Computed values

According to RPBE//r²SCAN+rVV10, the initially bare amorphous HfO2 surface at an adsorbed HBr coverage of 7.5 nm⁻² (1.20 nm² surface cell) (remark: a rebuilt layer, which a real surface needn't reach; one patch of a glass that a learned potential made) has a vacuum level shift relative to the unmodified surface, referenced to the electrostatic potential deep in the slab of 1.16 eV.
According to rev-vdW-DF2//r²SCAN+rVV10, mono-H-terminated Si(100)-(2×1) (one H bonded to each dimer atom) following adsorption of 3.4 HF per nm² (1.18 nm² surface cell) (remark: a rebuilt layer, which a real surface needn't reach; r2SCAN+rVV10 missed its lab check on level shifts) has a vacuum level shift relative to the unmodified surface, referenced to the electrostatic potential deep in the slab of 0.61 eV.